We ran HSE06 on the neutral point defect Vac_Se (site 2 of 3) in CoCr2SSe3 (P1) (28-atom cell, from the pure elements) (remark: doubtful: it includes the strain energy of another functional's geometry) and found that its energy of formation is 2.8 eV.
When a (1 0 0) slab of Hf2PtSi2 (P4/mbm) (12.6 Å film) is calculated with PBEsol, the vacuum work function is 3.7 eV.
We ran HSE06 on a (110)-oriented film of AuZn2Ga (about 7 Å thick, with Ag for the outermost Au) and found that its calculated VBM–CBM gap is 0.0 eV.
When Zn substituting for Li in LiInW2O8 (C2/c) (1 in 4) is calculated with vdW-DF2 (remark: doubtful: it includes the strain energy of another functional's geometry), the ΔE_sub is 2.8 eV.
We ran LDA on a (10-10) slab of Sc2ZrO (P6_3/mmc) (10.9 Å film) and found that its vacuum work function is 3.1 eV.
We ran r²SCAN on a sheet of Hf3SnSe6Te2 and found that its density of states within about 0.4 eV of the Fermi energy is 0.141 states/eV per atom.
We ran r²SCAN on a (0001) slab of Au3Al2 (R-3m) (10.3 Å film) and found that its density of states within about 0.2 eV of the Fermi energy is 0.273 states/eV per atom.
We ran PBEsol on Nb4Pd4Si3Ge (Pm) and found that its formation energy per atom is -0.7 eV per atom.
We ran PBEsol on TiTaMoRh (F-43m) and found that its C44 is 86.60 GPa, its ν_VRH is 0.303, its polycrystalline longitudinal elastic wave velocity v_l is 5.660 km/s, its transverse acoustic velocity v_T in polycrystalline form is 3.006 km/s and its Debye temperature Θ_D from the average sound velocity is 402.7 K.
When CdZnSiGeAs4 (I-4) is calculated with HSE06, the formation energy per atom is -0.2 eV per atom.
We ran PBEsol on Ca substituting for Mg in Mg2In9Sn (P4/mmm) (1 in 4) and found that its unit cell dimension a is 4.661 Å, its cell length c is 13.71 Å, its doped-site bond distance d_avg, averaged over the 12 nearest neighbours is 3.293 Å and its atomic volume change ΔΩ/Ω_0 is 0.941 %.
When the neutral point defect Vac_Te (site 7 of 7) in Cd8SeTe7 (R3m) (48-atom cell) is calculated with HSE06, the calculated maximum bandgap in the neighbourhood of the Fermi energy is 1.248 eV and the calculated gap between the highest occupied and lowest unoccupied levels is 1.248 eV.
When Ni3Te2Se4 (C2/m) is calculated with HSEsol, the calculated VBM–CBM gap is 0.0 eV.
When KAt (potassium astatide) (Fm-3m) is calculated with HSE06, the calculated minimum direct band gap is 3.848 eV.
We ran r²SCAN on SrInGeH (P3m1) and found that its calculated maximum bandgap in the neighbourhood of the Fermi energy is 0.808 eV and its calculated gap between the highest occupied and lowest unoccupied levels is 0.808 eV.
We ran PBEsol on the neutral point defect Sc_Lu in YLuSc2O6 (R3) (40-atom cell, from the pure elements) and found that its energy of formation is 0.1 eV.
We ran r²SCAN on RuPtNi2 (P4/mmm) and found that its formation energy per atom is 0.0 eV per atom.
When a (0 1 0) slab of Ta2NbP (Cmcm) (4.8 Å film) is calculated with PBEsol, the vacuum work function is 4.4 eV.
We ran HSE06 on a (0 0 1) slab of Ba2NiN2 (I4/mmm) (18.9 Å film) and found that its net magnetic moment μ is 0.4 μ_B/atom.
When Hf2TiAl3 (P6_3/mmc) is calculated with MACE-MPA-0 (machine-learned potential), the formation energy per atom is -0.4 eV per atom.
We ran HSE06 on a (1 1 0) slab of SrSbS2I (P2_1/m) (12.6 Å film) and found that its CBM depth below vacuum is 3.8 eV.
We ran optB88-vdW on NbSiC2 (Pmn2_1) and found that its density of states within about 0.4 eV of the Fermi energy is 0.464 states/eV per atom.
We ran PBEsol on a (1 0 0) slab of YHOSe (P2_1/m) (15.4 Å film) and found that its calculated VBM–CBM gap is 2.1 eV.
We ran PBEsol on CsLiFeS2 (Cmme) and found that its largest on-site spin moment is 3.191 μB.
When La2Pd4AuSb3 (C222) is calculated with PBEsol, the density of states within about 0.4 eV of the Fermi energy is 0.467 states/eV per atom.
We ran PBEsol on a (100)-oriented film of IrNi4 (about 8 Å thick ({310} on the underlying cubic axes)) and found that its net magnetic moment μ is 0.6 μ_B/atom.
We ran HSE06 on the neutral point defect Vac_Ni (5-fold site) in Ni4GeSi (P4mm) (24-atom cell, from the pure elements) (remark: doubtful: it includes the strain energy of another functional's geometry) and found that its energy of formation is 1.3 eV.
We ran HISS on Cu2ZrS3 (P2_1/m) and found that its calculated minimum direct band gap is 1.860 eV.
When Ti4Cu2O (Fd-3m) is calculated with HSE06, the density of states within about 0.4 eV of the Fermi energy is 0.337 states/eV per atom, the spin polarization near the Fermi level is -11.16 % and the largest on-site spin moment is 0.489 μB.
We ran HSE06 on the neutral point defect Va_O (3-fold site) in ZrVO4 (P2/c) (24-atom cell, from the pure elements) (remark: doubtful: it includes the strain energy of another functional's geometry) and found that its energy of formation is 3.7 eV.
When a (1 0 0) slab of Sr2CuCrO3S (P4/nmm) (7.7 Å film) is calculated with HSE06, the VBM depth below vacuum is 4.2 eV.
We ran HISS on a (10-11) slab of KSnF3 (potassium trifluorostannate(II)) (R-3) (10.7 Å film) and found that its CBM depth below vacuum is 1.0 eV.